DFT results

At the PBEsol on r²SCAN geometries level, dissolved Ni in MoC (P-6m2) (rich limits set by the pure elements or spontaneous vacancies, ignoring other compounds) (remark: the same calculation in r2SCAN missed its lab check) shows an equilibrium activation energy of diffusion by Mo vacancies, from its most stable site (Mo-rich) of 8.84 eV, an equilibrium activation energy of diffusion by C vacancies, from its most stable site (Mo-rich) of 4.45 eV, an equilibrium activation energy of diffusion by Mo vacancies, from its most stable site (C-rich) of 8.39 eV and an equilibrium activation energy of diffusion by C vacancies, from its most stable site (C-rich) of 5.80 eV.